DFT results

[PET-OMat-S (machine-learned potential)] BiGaPAs (P3m1): formation energy from the elements = 0.00 eV per atom